The Al_{Co} defect (site 3 of 4) in trigonal Co-Ni-Cu compound Co4Ni3Cu3 [P3m1] (8.33% Al) was studied in PBEsol, where its lattice parameter along the a axis equals 2.468 Å, its c-axis lattice parameter equals 20.36 Å, its ⟨d⟩ from the doped site to its 12 NNs equals 2.467 Å and its volume change per atom equals 0.566 %. monoclinic Ba2Sc2CuAgSe6 [Pm] was studied in AM05+U (remark: doubtful: it includes the strain energy of another functional's geometry), where its E_mix (ref. BaScCuSe3 and BaScAgSe3, both P21/m) equals 6.878 meV per atom. ZrTiNi2Si2 [Amm2] was studied in BLYP, where its DOS within ~0.4 eV of EF equals 0.681 states/eV per atom. The neutral V_{Se} defect (site 2 of 2) in a sheet of ordered HfS1.5Se0.5 (36-atom cell) was studied in r2SCAN, where its workfunction equals 4.80 eV. Within r2SCAN, orthorhombic La-Cu-Ga-Al compound La2CuGa4Al3 [C222] is found to have a DOS within ~0.4 eV of EF of 0.277 states/eV per atom. A (10-10)-oriented surface of trigonal LiYbCu2P2 (lithium ytterbium copper phosphide) [P-3m1] (6.8 Å film) was studied in PBEsol, where its workfunction equals 4.81 eV. Ba substituting for Sr in cubic perovskite SrFeO3 [Pm-3m] (1 in 7) was studied in HSE06, where its net spin magnetic moment per cell equals 28 μ_B and its highest spin moment of any atom equals 3.683 μ_B. The Cd_{Ag} defect in monoclinic AgAs2 (silver arsenide) [P21/c] (1 in 8) was studied in HSE06, where its calculated largest eigenvalue gap in the neighborhood of the Fermi level equals 0.649 eV and its calculated energy separation between the highest filled and lowest empty states equals 0.000 eV.